Simulation summary

At the HSE06-D3(BJ)//r2SCAN+rVV10 level, the reaction In(CH3)3(g) → In(CH3)2* + CH3* (dissociative adsorption) at two neighbouring rebonded atoms at a step's foot (bare Si and bare Si) on otherwise H-passivated Si(001)-2×1 surface with rebonded SB steps (4.73 nm² surface cell) (remark: r2SCAN+rVV10 missed its lab check on barriers; a barrierless path may exist; a lower path may exist) shows an E_a from the adsorbed state of 0.37 eV, an apparent activation energy (TS relative to the separated reactants) of -0.51 eV, a ΔE‡_rev of 2.94 eV and an overall activation energy, largest rise from any state to a later one of 0.37 eV. According to PBE0-D3(BJ)//ωB97X-D3(BJ), the gas-phase EI fragmentation YCl2(NiPr2) + e⁻ → [YCl(NiPr2)]⁺ (rearrangement ion) + Cl + 2e⁻ (remark: not checked against measurements) has a thermochemical reaction threshold ΔE(0 K) of 10.68 eV. At the harmonic transition-state theory on optB88-vdW//rev-vdW-DF2 level, the loss of one H atom from adsorbed SiH4 to the Mo(321) surface, leaving SiH3* and H*, at a fluorine precoverage of 10.8 atoms per nm² (surface cell area 1.11 nm²) (remark: the same calculation in rev-vdW-DF2 missed its lab check on clean surfaces' barriers; the saddle has no imaginary mode on a rigid slab; the layer rearranges into a higher form than its reference, and a lower one may exist) shows a log10 of the reactive sticking coefficient at 300 °C, neglecting site blocking by the layer of -0.6. At the r2SCAN ΔSCF level, the Te-Zn pair (Te_As–Zn_Ga) in ZB gallium(III) arsenide (charge 0, atom: As with 1 Zn at 2.41 Å and 3 Ga at 2.43 Å, 2.4 Å from the defect) (remark: such values missed their lab check; one k-point can split like atoms by about 0.3 eV) shows an As 3d binding energy shift with respect to the pristine bulk of -0.26 eV, an initial-state contribution to the As 3d core-level shift relative to the perfect crystal of -0.30 eV and a final-state contribution to the As 3d core-level shift relative to the perfect crystal of 0.04 eV. At the optB88-vdW//rev-vdW-DF2 level, the reaction Ti(N(CH3)2)3(Cp)* → Ti(N(CH3)2)3* + (Cp)* on Si-terminated C54-TiSi2(111) precovered with 2.8 (Cp) per nm² (1.82 nm² cell) (remark: the same calculation in rev-vdW-DF2 missed its lab check on clean surfaces' barriers; it binds differently on the clean surface) shows a change in transition-state energy from the clean surface, with both energies relative to the gas of 1.83 eV. According to PBEsol on HSE06 geometries, the Mg-H pair (Mg_Ga–H_i) in 3C-gallium(III) phosphide (charge -1, spin 1/2, about Cs symmetry, nucleus: H with 1 P at 1.55 Å and 1 Mg at 2.13 Å, part of the defect, 3.99 Å from the atom with the most spin) (remark: this charge is never the stable one) has a ¹H isotropic hyperfine coupling constant of 303 MHz, an electron–nuclear dipolar coupling A_dip of ¹H (A∥ = A_iso + 2A_dip) of 0.00 MHz and a net unpaired spin inside the atomic Voronoi polyhedron of 0.178 electrons. At the LAK on r2SCAN geometries level, rutile GeO2 (P42/mnm) with Sb on 4.17% of the Ge sites (1.5×10²¹ cm⁻³) (periodic array of neutral dopants, at the undoped r2SCAN lattice, no spin-orbit coupling) (remark: the same calculation in HSE06 missed its lab check) shows a calculated change in E_g with doping (host-like valence edge to host-like conduction edge) of -0.044 eV. At the r2SCAN meta-GGA level, an O atom (bonded to 3 Ga; 3.67 Å from the defect) at an O vacancy holding one H (charge +1; as H on metal; the missing O was bonded to 1 In and 3 Ga; nearest metals Ga at 1.9 Å, Ga at 1.9 Å, Ga at 2.2 Å, In at 2.3 Å and Ga at 3.4 Å) in amorphous In-Ga-O with In:Ga = 1:2 (remark: not checked against measurements; a learned potential made the glass; without the cell's charged background, about 0.2 eV higher per unit of positive charge; with the core hole its sign may differ) shows an initial-state O 1s binding energy relative to the average for oxygen in the defect-free film of 0.06 eV and an initial-state O 1s core-level binding energy shift relative to the same atom in the defect-free structure of -0.08 eV. At the harmonic transition-state theory on optB88-vdW//rev-vdW-DF2 level, the Langmuir–Hinshelwood step HCOOH* + F* → HCOO* + HF* on the (0001) surface of Ru precovered with 11.8 F per nm² (surface cell area 1.02 nm²) (remark: the same calculation in rev-vdW-DF2 missed its lab check on clean surfaces' barriers; only an estimate, as no saddle converged) shows a log10 of the forward reaction rate per site in s⁻¹ at unit coverages and 200 °C of 1.5, a log10 of the forward reaction rate per site in s⁻¹ at unit coverages and 300 °C of 3.4 and a log10 of the forward reaction rate per site in s⁻¹ at unit coverages and 400 °C of 4.8. According to rev-vdW-DF2, an ordered monolayer of the carboxylic acid C5H10O2 (R-COOH → RCOO* + ½ H2, R = butyl) on clean Ir(111) single-crystal surface (4.49 × 10¹⁴ molecules/cm², 2 per cell) (remark: not checked against measurements) has a work function of the bare surface of 5.79 eV. At the transition-state theory on PBEsol level, one adsorbed manganese atom at a step with a triangular microfacet (B type) on the (111) surface of rhodium (remark: the same calculation in r2SCAN+rVV10 missed its lab check on barriers; the prefactor is assumed, and may be tenfold off) shows a single-path rate of adatom descent at the step via atomic exchange at 25 °C of 2600 s⁻¹, a single-path rate of adatom descent at the step via atomic exchange at 100 °C of 160000 s⁻¹, a single-path rate of adatom descent at the step via atomic exchange at 250 °C of 1.8e+07 s⁻¹ and a single-path rate of adatom descent at the step via atomic exchange at 400 °C of 2.4e+08 s⁻¹. At the PBEsol + harmonic transition-state theory on rescaled r2SCAN geometries and vibrations level, an extra F atom in amorphous Ti42C17N41 (mean over cells, no tunneling) (remark: not checked against measurements; a site's energy may be too low, if the glass itself settled; a cell of the glass isn't fully settled; the settled glass's own saddles weren't calculated, which makes the barrier unsure; a most stable site has a host atom moved to another place, and a lower one may have been missed; the glass itself settled at a site, which makes this unsure; for H in metallic glasses such barriers are mostly above the measured ones; a learned potential made the glass; may be off by several orders of magnitude) shows a log₁₀ D (D in m²/s) at 25 °C of -53.2, a log₁₀ D (D in m²/s) at 100 °C of -43.9 and a log₁₀ D (D in m²/s) at 400 °C of -27.4. At the LAK ΔSCF on r2SCAN geometries level, an O atom (neighbours In at 2.13 Å (which has 5 O), In at 2.17 Å (6 O), In at 2.33 Å (4 O), In at 2.33 Å (6 O); 2.11 Å from the defect) at an O vacancy holding one H (charge -1; as H on metal; the missing O was bonded to 3 In and 1 Ga; nearest metals In at 1.9 Å, In at 2.0 Å, Ga at 2.1 Å, In at 2.7 Å and Ga at 3.7 Å) in amorphous In-Ga oxide (In:Ga = 3:1) (remark: not checked against measurements; a learned potential made the glass; it may ionize in a larger cell; metals trap two of the electrons, and in HSE06 such forms are almost never as stable as charge +1; without the cell's charged background, about 0.2 eV higher per unit of positive charge) shows a ΔBE(O 1s) relative to the O mean in the defect-free film of -0.29 eV. At the CCSD(T)//ωB97X-D3(BJ) level, the gas-phase dissociative electron attachment e⁻ + Ta(NtBu)Cl → TaCl⁻ + NtBu (remark: not checked against measurements; includes a large, rough spin-orbit shift) shows a thermochemical reaction threshold ΔE(0 K) of 4.90 eV. According to r2SCAN meta-GGA, an In atom (bonded to 6 O; to 4 O without the defect; 2.80 Å from the defect) at interstitial H (charge +1; as a hydroxyl; nearest metals In at 2.6 Å, In at 2.8 Å, In at 2.8 Å, Ga at 3.3 Å and In at 3.6 Å) in amorphous In-Ga-O with In:Ga = 2:1 (remark: such values missed their lab check, which had only other elements; a learned potential made the glass) has a ¹¹⁵In quadrupole coupling C_Q (eQV_zz/h) of -191 MHz and an asymmetry parameter η of the electric field gradient tensor of 0.73. According to r2SCAN+rVV10, the reaction B-N-H* + AlCl3 → B-N-AlCl2* + HCl (next cycle's ligand exchange; following N-H* + BCl3 → N-BCl2* + HCl and then N-BCl2* + NH3 → N-BCl(NH2)* + HCl and then N-BCl(NH2)* + NH3 → N-B(NH2)2* + HCl; the grafted B is bonded to one NH of the surface) on (0001)-oriented beta-Si3N4 with surface concentrations of 6.0 NH2/nm2 and 6.0 NH/nm2 (1.50 nm² supercell) has a slab HOMO energy vs. vacuum after reaction (any gas-phase product removed) of -5.64 eV, a slab LUMO energy relative to vacuum after the reaction step (any gaseous product removed) of -1.38 eV and an outward dipole moment change Δμ per cell after the reaction step, relative to the surface before it, excluding any gas-phase product of -1.11 e Å. At the DFT (PBEsol) level, a 4-atom indium cluster on the bare (001) face of β-Mo2N (most stable horizontal arrangement) shows a shortest intracluster In–In distance of 3.05 Å, a shortest bond length to surface N of 2.38 Å, a cluster charge by Bader (QTAIM) partitioning of 0.07 e, a total Hirshfeld spin moment of the cluster of 0.0 μB and an adhesion energy from a single-point free-cluster reference at the supported geometry (positive if bound) of 8.62 eV. According to HSE06 on r2SCAN geometries, Au_i in amorphous Si3N4 (charge state +2, E_F at midgap, averaged over the lowest-energy site of each cell) (remark: not checked against measurements; a learned potential made the glass; charge or spin leaves the guest in some cells; the guest binds to a flaw of the glass in some cells) has a solution energy relative to an isolated Au atom of 1.14 eV. At the r2SCAN-D4/SMD//B3LYP-D4 with no outer waters and a literature proton hydration energy level, the aqueous equilibrium [Sn(C2H9N2)(OH)(H2O)3]²⁺ ⇌ [Sn(C2H8N2)(OH)]⁺ + 3 H2O + H⁺ (ligand, in any protonation state: ethylenediamine) (remark: the same calculation in ωB97M-V/SMD missed its lab check; the method's mean absolute error on like measurements is 4.0 log units) shows a pK_a at 25 °C of -2.0. According to LC-ωPBE-D3(BJ)/SMD//B3LYP-D4, the hydrolysis of the Si–Cl bond in Si(SiH3)3–Cl (a cluster model of halogen-etched silicon) in aqueous solution (1 extra explicit H2O, pure water, direct path, no adduct) (remark: this method missed its lab check) has a G(reactant complex) − G(separated reactants) at 25 °C of 23.2 kJ mol⁻¹ and a G(product complex) − G(separated reactants) at 25 °C of 37.0 kJ mol⁻¹. According to HSE06 at r2SCAN's lattice, P on N's site next to P on N's site in wurtzite GaN (P63mc) (charge 0, Cs symmetry, local vibrational mode: the 3rd highest of 4, in a phonon gap) (remark: its lab check passed, but had no case like this) has a harm. freq. of 478 cm-1. At the ωB97M-V/SMD//B3LYP-D4 level, the aqueous cleavage of the Si-As bond of SiF3-AsH2 (a cluster model of arsenic-doped silicon) by HF (3 further explicit waters, etchant at 1 mol/L, associative path) (remark: this method missed its lab check; a structure keeps a stray imaginary mode) shows a product complex (PC) electronic energy relative to infinitely separated reactants of -114.5 kJ mol⁻¹. According to TASK, oxygen interstitial near the heterointerface of an amorphous HfO2 film on amorphous In3GaZn2O8 (host: amorphous HfO2, depth from interface 2: 0.8 Å, coordination at charge 0: 3 Hf + 1 Zn, at charge -2: 3 Hf + 1 Zn) (remark: one site in one model; the same calculation in HSE06 missed its lab check) has a thermodynamic transition level ε(0/-2) relative to the valence band maximum of amorphous In3GaZn2O8 of 0.95 eV. According to transition-state theory with Eckart tunneling on PBE0-D3(BJ)//ωB97X-D3(BJ), the reaction of GeClI3 with HI to form GeI4 and HCl in the gas phase (remark: the same calculation in ωB97M-V missed its lab check on rates) has a log₁₀ of the rate coefficient in cm³ molecule⁻¹ s⁻¹ at 100 °C in the high-pressure limit of -30.6, a log₁₀ of the rate coefficient in cm³ molecule⁻¹ s⁻¹ at 200 °C in the high-pressure limit of -27.0, a log₁₀ of the rate coefficient in cm³ molecule⁻¹ s⁻¹ at 300 °C in the high-pressure limit of -24.6 and a log₁₀ of the rate coefficient in cm³ molecule⁻¹ s⁻¹ at 400 °C in the high-pressure limit of -22.9.